DFT results

[HISS] vacant O site near the boundary between Al₂O₃ and Al₀.₂₅Ga₀.₇₅N(0001), 3.2 Å into the amorphous Al2O3 from interface 2, the N face, (000-1), of Al0.25Ga0.75N against Al2O3, at a site bonded to 3 Al (remark: one site in one model; shallow levels aren't counted; includes a wider rearrangement of the stack; a lower structure may be missing): charge state with minimum formation energy at the Al₀.₂₅Ga₀.₇₅N VBM = 2 e, equilibrium charge state with E_F at the conduction band edge of Al₀.₂₅Ga₀.₇₅N = 0.00 e
[hybrid DFT (HSE06)] N vacancy close to the Si₃N₄/Al₀.₂₅Ga₀.₇₅N interface for the two polar orientations of Al₀.₂₅Ga₀.₇₅N, 3.3 Å into the Al0.25Ga0.75N from interface 2, the N face, (000-1), of Al0.25Ga0.75N against Si3N4, at a site bonded to 1 Al + 3 Ga (remark: one site in one model; shallow levels aren't counted): charge state with minimum formation energy at the Al₀.₂₅Ga₀.₇₅N VBM = 3 e, equilibrium charge state with E_F at the conduction band edge of Al₀.₂₅Ga₀.₇₅N = -1 e